DFT results

## Pt2AuTe3 in P-3m1, (0001) surface, 15.3 Å film
PET-MAD-S 1.6 (machine-learned potential) results
surface energy: 0.24 J/m2